Within r2SCAN+rVV10, Al1 In1 S3 [Cmc2_1, orthorhombic] is found to have a mean Bader charge (In) of 1.47 e, a mean Bader charge (Al) of 2.34 e and a mean Bader charge (S) of -1.27 e.
Ca2 P2 Pt1 Rh1 [Pmc2_1, orthorhombic] was studied in r2SCAN, where its plasma frequency equals 2.64 eV, its rms Fermi velocity equals 2.67 ×10⁵ m/s, its resistivity times mean free path equals 20.8 ×10⁻¹⁶ Ω m², its lowest plasma frequency equals 1.93 eV, its highest plasma frequency equals 3.29 eV and its resistivity times mean free path along best axis equals 14.4 ×10⁻¹⁶ Ω m².
LiBrO4·H2O [C2/c, monoclinic] was studied in r2SCAN, where its energy above hull equals 171 meV/atom, its cohesive energy equals 3.02 eV/atom and its density equals 2.86 g/cm³.
Within r2SCAN, Sc1 Zn4 Zr3 [P4/mmm, tetragonal] is found to have an electrons per atom (filled shells, Sc 3d) of 2.2, a band centre from the Fermi level (filled shells, Sc 3d) of -1.45 eV, an electrons per atom (filled shells, Zr 4d) of 3.5, a band centre from the Fermi level (filled shells, Zr 4d) of -1.62 eV, an electrons per atom (filled shells, Zn 3d) of 9.9 and a band centre from the Fermi level (filled shells, Zn 3d) of -7.18 eV.
Within r2SCAN, Co4 Hf5 Zn1 [P4/mmm, tetragonal] is found to have a net moment of 0.00 μB/atom.
Within r2SCAN, the 119Sn Mössbauer effect in Ca1 In1 Pt2 Sn1 [P2_1/m, monoclinic] is found to have an isomer shift against CaSnO3 or SnO2 (Sn) of 1.63 mm/s, a quadrupole splitting (Sn) of 0.49 mm/s, a field gradient Vzz (Sn) of -5.41 ×10²¹ V/m² and a field gradient's asymmetry (Sn) of 0.75.
Ba1 Pb4 S5 [Immm, orthorhombic] was studied in r2SCAN+rVV10, where its band centre from the valence band top (filled shells, S 3p) equals -2.25 eV.
Within r2SCAN, Al1 Ca2 Zn10 [Pnnm, orthorhombic] is found to have an energy of formation of -0.20 eV/atom.
Nb3V(PO4)6 [P1] was studied in r2SCAN+U, where its bulk over shear modulus equals 1.73, its longitudinal sound speed equals 6.42 km/s, its transverse sound speed equals 3.67 km/s, its mean sound speed equals 4.07 km/s, its Debye temperature equals 501 K and its minimum lattice thermal conductivity equals 1.3 W/(m K).
C1 Cl2 O2 [C2/m, monoclinic] was studied in r2SCAN+rVV10, where its nearest neighbours (C–O) equals 1.16 Å and its nearest neighbours (Cl–Cl) equals 1.99 Å.
Gd2 Re3 Si5 [P4/mnc, tetragonal] was studied in r2SCAN, where its mean Bader basin volume (Gd) equals 16.4 Å³, its mean Bader basin volume (Re) equals 19.5 Å³ and its mean Bader basin volume (Si) equals 15.1 Å³.
Within r2SCAN, F1 O1 Ru1 [P4_12_12, tetragonal] is found to have a permittivity at 633 nm (ε1) of 2.3 and a permittivity at 633 nm (ε2) of 6.1.
Within r2SCAN, Cr2 O10 Rb2 U1 [P-1, triclinic] is found to have an electron mass (at 4° from [1−11]) of 42 m_e.
Within r2SCAN shifted to the HSE06 gap, Cs1 H6 Na1 Ni1 [P312, trigonal] is found to have a refractive index at 589 nm (across c) of 1.74 and a refractive index at 589 nm (along c) of 1.78.
O5 Pd1 Sr1 Y2 [P4/mbm, tetragonal] was studied in r2SCAN, where its mean electron mass equals 4.40 m_e.
Ac1 Rb1 S1 Se1 [R3m, rhombohedral] was studied in r2SCAN+rVV10, where its hole mass (in the ab plane) equals 1.7 m_e and its hole mass (along c) equals 8.1 m_e.
Within r2SCAN, Cu4 Ge1 Pd1 [C2/m, monoclinic] is found to have a resistivity times mean free path along worst axis of 11.2 ×10⁻¹⁶ Ω m².
copper indium sulfide [P3m1, trigonal] was studied in r2SCAN, where its mean Bader basin volume (Cu) equals 14.3 Å³, its mean Bader basin volume (In) equals 19.1 Å³ and its mean Bader basin volume (S) equals 25.9 Å³.
Within r2SCAN, SrTiF6·2H2O [P21/c] is found to have a hole mass (at 4° from a) of 24 m_e and a hole mass (along b) of 49 m_e.
Within r2SCAN, Ce1 Ir2 Si1 [I4_1/amd, tetragonal] is found to have a colour CIELAB (L*) of 79, a colour CIELAB (a*) of 0.00, a colour CIELAB (b*) of 0.00 and a colour CIELAB (C*) of 0.00.
Within r2SCAN+rVV10, La4 Sb1 Sn1 Te2 [P2/m, monoclinic] is found to have an electrons per atom (filled shells, La 5d) of 2.0, a band centre from the Fermi level (filled shells, La 5d) of -2.58 eV, an electrons per atom (filled shells, La 4f) of 0.2, a band centre from the Fermi level (filled shells, La 4f) of -1.89 eV, an electrons per atom (filled shells, Sn 5s) of 1.3 and a band centre from the Fermi level (filled shells, Sn 5s) of -6.83 eV.
Fr1 O3 Rb1 Se1 [P-3m1, trigonal] was studied in r2SCAN, where its mean Bader charge (Fr) equals 0.87 e, its mean Bader charge (Rb) equals 0.88 e, its mean Bader charge (Se) equals 1.92 e and its mean Bader charge (O) equals -1.22 e.
Within r2SCAN shifted to the HSE06 gap, SrGa2Sb2O7 [R32] is found to have a refractive index at long wavelengths of 1.86, an electronic permittivity of 3.44, a refractive index at 589 nm of 1.90, a birefringence at long wavelengths of 0.095, a birefringence at 589 nm of 0.112 and a Abbe number of 25.
Within r2SCAN, BaOs4Sb12 [Im-3] is found to have a mean Bader charge (Ba) of 1.28 e, a mean Bader charge (Os) of -0.69 e and a mean Bader charge (Sb) of 0.12 e.
Within r2SCAN, Ag4 Ca1 La1 [F-43m, cubic] is found to have a states at the Fermi level of 0.59 per eV per atom.
Within r2SCAN, Al4 Au3 Y2 Zn1 [P-4m2, tetragonal] is found to have a plasma frequency of 5.35 eV, a rms Fermi velocity of 7.45 ×10⁵ m/s, a resistivity times mean free path of 13.3 ×10⁻¹⁶ Ω m², a lowest plasma frequency of 4.52 eV, a highest plasma frequency of 5.72 eV and a resistivity times mean free path along best axis of 11.9 ×10⁻¹⁶ Ω m².
Ni6 Si6 Y1 [P-4b2, tetragonal] was studied in r2SCAN, where its bulk modulus equals 183 GPa.
Within r2SCAN, ScFe4Al8 [I4/mmm] is found to have a nearest neighbours (Fe–Fe) of 2.49 Å, a nearest neighbours (Fe–Al) of 2.50 Å and a nearest neighbours (Sc–Al) of 2.91 Å.
Bi2 Ca4 S1 [I4/mmm, tetragonal] was studied in r2SCAN+rVV10, where its mean Bader charge (Ca) equals 1.42 e, its mean Bader charge (Bi) equals -2.04 e and its mean Bader charge (S) equals -1.60 e.
Within r2SCAN, Ce1 Ir1 Mn1 Si2 [I-4m2, tetragonal] is found to have a states at the Fermi level per eV per atom of its element (Ce 5d) of 0.39, a states at the Fermi level per eV per atom of its element (Ce 4f) of 1.83, a states at the Fermi level per eV per atom of its element (Mn 3d) of 0.34, a states at the Fermi level per eV per atom of its element (Ir 5d) of 0.33 and a states at the Fermi level per eV per atom of its element (Si 3p) of 0.15.
Within r2SCAN, Cl1 H2 O6 Rb1 Se2 Zn1 [P2/c, monoclinic] is found to have a mean Bader basin volume (Rb) of 26.5 Å³, a mean Bader basin volume (Zn) of 10.4 Å³, a mean Bader basin volume (H) of 1.6 Å³, a mean Bader basin volume (Se) of 16.5 Å³, a mean Bader basin volume (Cl) of 34.2 Å³ and a mean Bader basin volume (O) of 16.1 Å³.
Within r2SCAN+U+rVV10, Rb2TlMoBr6 [Pmmn] is found to have a volume of 37.2 Å³/atom.